Computed values

At the r²SCAN+rVV10 level, the band of the Si-O stretch of OH bonded to Si (mixed with the motion of the slab's own bonds; 2 modes per cell) at the reacting site after the step O-H* + Si(nPr)Cl3 → O-Si(nPr)Cl2* + HCl on low-cristobalite SiO2(101) (single-silanol coverage: 4.9 nm⁻²) (1.6 nm² cell) (remark: such values missed their lab check in r2SCAN+rVV10; the product may have lower forms) shows a harmonic wavenumber of the lowest mode in the band of 952 cm⁻¹, a maximum harmonic wavenumber among the band's modes of 987 cm⁻¹, a harmonic IR band position for out-of-plane polarization of 973 cm⁻¹ and a harmonic frequency ω as probed by a surface-parallel IR field of 978 cm⁻¹.
According to r²SCAN+rVV10, the band of the bend of OH bonded to Ga and In (the 3rd highest in wavenumber of 4 such; 2 modes per cell) at the reacting site before the step O-H* + O-AlCl2* → (O)2AlCl* + HCl (earlier: AlCl3 monomer binds at O-H and loses Cl as HCl) on amorphous InGaZnO4 with 6.9 OH per nm² (1.2 nm² cell) (remark: such values missed their lab check in r2SCAN+rVV10; one small patch, and a learned potential made the glass; other bonds also changed, which the equation doesn't show) has a harmonic wavenumber of the lowest mode in the band of 832 cm⁻¹, a maximum harmonic wavenumber among the band's modes of 860 cm⁻¹, a harmonic IR band position for out-of-plane polarization of 857 cm⁻¹ and a harmonic frequency ω as probed by a surface-parallel IR field of 848 cm⁻¹.
At the r²SCAN+rVV10 level, the band of the antisymmetric C-H stretch of CH3 bonded to C (3 modes per cell) at the reacting site after the step O-H* + AlEt3 → O-AlEt2* + C2H6 on hydroxyl-terminated monoclinic HfO2(-111) with 2.3 terminal and 2.3 bridged OH per nm² (1.3 nm² cell) (remark: such values missed their lab check in r2SCAN+rVV10; the product may have lower forms) shows a harmonic wavenumber of the lowest mode in the band of 3033 cm⁻¹, a maximum harmonic wavenumber among the band's modes of 3073 cm⁻¹, a harmonic IR band position for out-of-plane polarization of 3036 cm⁻¹ and a harmonic frequency ω as probed by a surface-parallel IR field of 3049 cm⁻¹.
According to r²SCAN+rVV10, the band of the antisymmetric Mo-C stretch of C bonded to Mo and O (3 modes per cell) at the reacting site after the step Mo(CO)6 → Mo(CO)5* + CO on β-phase Si3N4 (0001) surface with areal densities of 6.0 NH2/nm² and 6.0 NH/nm² (1.5 nm² cell) (remark: such values missed their lab check in r2SCAN+rVV10; the product may have lower forms; less sure, as it couples to atoms that were held) has a harmonic wavenumber of the lowest mode in the band of 382 cm⁻¹ and a maximum harmonic wavenumber among the band's modes of 417 cm⁻¹.
According to r²SCAN+rVV10, the band of the antisymmetric deformation of CH3 bonded to N (mixed with the umbrella of CH3 bonded to N; 15 modes per cell) at the reacting site after the step Hf(NMe2)4 → Hf(NMe2)3* + NMe2* on clean Al(111) (1.1 nm² cell) (remark: such values missed their lab check in r2SCAN+rVV10; the product may have lower forms) has a harmonic wavenumber of the lowest mode in the band of 1433 cm⁻¹ and a maximum harmonic wavenumber among the band's modes of 1505 cm⁻¹.
At the r²SCAN+rVV10 level, the band of the umbrella of CH3 bonded to N (mixed with the antisymmetric deformation of CH3 bonded to Si and W; 2 modes per cell) at the reacting site after the step SiMe3(NMe2) → SiMe3* + NMe2* on bare W(110) (1.1 nm² cell) (remark: such values missed their lab check in r2SCAN+rVV10; the product may have lower forms) shows a harmonic wavenumber of the lowest mode in the band of 1418 cm⁻¹ and a maximum harmonic wavenumber among the band's modes of 1446 cm⁻¹.
At the r²SCAN+rVV10 level, the band of the bend of CH bonded to two C and Ru (the 5th highest in wavenumber of 6 such; 2 modes per cell) at the reacting site after the step RuCp2 → Ru(C5H5)* + C5H5* on clean Ta(110) (1.2 nm² cell) (remark: such values missed their lab check in r2SCAN+rVV10; the product may have lower forms) shows a harmonic wavenumber of the lowest mode in the band of 876 cm⁻¹ and a maximum harmonic wavenumber among the band's modes of 886 cm⁻¹.
At the r²SCAN+rVV10 level, the band of the O-H stretch of weakly hydrogen-bonded OH bonded to Si (2 modes per cell) at the reacting site after the step O-H* + HfCl4 → O-HfCl3* + HCl on Si0.5Ge0.5(100), with OH on each dimer's Si and H on its Ge, on alternate sides of the row (1.2 nm² cell) (remark: one random arrangement of the alloy; the product may have lower forms) shows a harmonic wavenumber of the lowest mode in the band of 3759 cm⁻¹ and a maximum harmonic wavenumber among the band's modes of 3764 cm⁻¹.
According to r²SCAN+rVV10, the band of the bend of OH bonded to three Al (the lower in wavenumber of 2 such; 4 modes per cell) at the reacting site before the step O-H* + HfCl4 → O-HfCl3* + HCl on hydroxylated α-Al2O3(1-102) with terminal and bridging OH densities of 4.1 and 4.1 nm⁻² (1.2 nm² cell) (remark: such values missed their lab check in r2SCAN+rVV10) has a harmonic wavenumber of the lowest mode in the band of 1106 cm⁻¹ and a maximum harmonic wavenumber among the band's modes of 1111 cm⁻¹.
At the r²SCAN+rVV10 level, the band of the antisymmetric Ti-N stretch of NH bonded to three Ti (mixed with the Ti-N stretch of NH bonded to three Ti; 19 modes per cell) on TiN(111) with a full layer of NH in place of the next N layer (0.9 nm² cell) (remark: such values missed their lab check in r2SCAN+rVV10; an idealized termination; less sure, as it couples to atoms that were held) shows a harmonic wavenumber of the lowest mode in the band of 405 cm⁻¹ and a maximum harmonic wavenumber among the band's modes of 481 cm⁻¹.
At the r²SCAN+rVV10 level, the band of the rock of CH3 bonded to N (the highest in wavenumber of 3 such; 3 modes per cell) at the reacting site after the step O-H* + Hf(NMe2)4 → O-Hf(NMe2)3* + HNMe2 on AlN(10-10), with one OH on each top Al and one H on each top N (0.9 nm² cell) (remark: noisy force constants; the product may have lower forms) shows a harmonic wavenumber of the lowest mode in the band of 1265 cm⁻¹ and a maximum harmonic wavenumber among the band's modes of 1276 cm⁻¹.
At the r²SCAN+rVV10 level, the band of the antisymmetric deformation of CH3 bonded to N (the lower in wavenumber of 2 such; 2 modes per cell) at the reacting site before the step NMe2* + H* → HNMe2 (earlier: HNMe2 dissociates at a bond to H) on clean Rh(111) (1.0 nm² cell) (remark: such values missed their lab check in r2SCAN+rVV10) shows a harmonic wavenumber of the lowest mode in the band of 1377 cm⁻¹ and a maximum harmonic wavenumber among the band's modes of 1401 cm⁻¹.
According to r²SCAN+rVV10, the band of the O-H stretch of OH bonded to three La (2 modes per cell) at the reacting site before the step O-H* + SiMe3(NMe2) → O-SiMe3* + HNMe2 on hydroxylated hexagonal La2O3(0001), with 10.0 OH per nm² (1.2 nm² cell) (remark: such values missed their lab check in r2SCAN+rVV10; one of several forms of this termination) has a harmonic wavenumber of the lowest mode in the band of 3793 cm⁻¹ and a maximum harmonic wavenumber among the band's modes of 3816 cm⁻¹.
At the r²SCAN+rVV10 level, the band of the Si-O stretch of OH bonded to Si (5 modes per cell) at the reacting site before the step O-H* + MoO2Cl2 → O-MoO2Cl* + HCl on Si(111)–OH at 100% coverage of the Si atop sites (1.2 nm² cell) (remark: an idealized termination) shows a harmonic wavenumber of the lowest mode in the band of 796 cm⁻¹ and a maximum harmonic wavenumber among the band's modes of 834 cm⁻¹.
According to r²SCAN+rVV10, the band of the Mo-F stretch of F bonded to Mo and W (4 modes per cell) at the reacting site after the step WF6 → WF5* + F* on clean Mo(110) (1.1 nm² cell) (remark: such values missed their lab check in r2SCAN+rVV10; the product may have lower forms) has a harmonic wavenumber of the lowest mode in the band of 302 cm⁻¹ and a maximum harmonic wavenumber among the band's modes of 361 cm⁻¹.
According to r²SCAN+rVV10, the band of the rock of CH3 bonded to C (the 3rd highest in wavenumber of 3 such; 4 modes per cell) at the reacting site after the step ZnEt2 → ZnEt* + Et* on bare Ir(111) (1.0 nm² cell) (remark: such values missed their lab check in r2SCAN+rVV10; noisy force constants; the product may have lower forms) has a harmonic wavenumber of the lowest mode in the band of 906 cm⁻¹ and a maximum harmonic wavenumber among the band's modes of 948 cm⁻¹.
At the r²SCAN+rVV10 level, the band of the umbrella of CH3 bonded to Ru and Si (2 modes per cell) at the reacting site before the step SiMe3* → SiMe2* + Me* (earlier: SiMe3(NMe2) dissociates at its bond to NMe2) on clean Ru(0001) (1.0 nm² cell) (remark: such values missed their lab check in r2SCAN+rVV10) shows a harmonic wavenumber of the lowest mode in the band of 1287 cm⁻¹ and a maximum harmonic wavenumber among the band's modes of 1302 cm⁻¹.
According to r²SCAN+rVV10, the band of the symmetric C-H stretch of CH3 bonded to N (6 modes per cell) at the reacting site after the step S-H* + Hf(NMe2)4 → S-Hf(NMe2)3* + HNMe2 on 2×1-reconstructed (100) face of germanium with each row consisting of identically oriented SH–Ge–Ge–H dimers (1.3 nm² cell) (remark: the product may have lower forms) has a harmonic wavenumber of the lowest mode in the band of 2924 cm⁻¹, a maximum harmonic wavenumber among the band's modes of 2946 cm⁻¹, a harmonic IR band position for out-of-plane polarization of 2944 cm⁻¹ and a harmonic frequency ω as probed by a surface-parallel IR field of 2939 cm⁻¹.